Simulation summary

When CuInGe [F$\bar{4}$3m] is calculated with PBEsol, the E$_f$ is 0.2 eV atom⁻¹.

When CaPbScIn [F$\bar{4}$3m] is calculated with LDA, the E$_f$ is -0.5 eV atom⁻¹.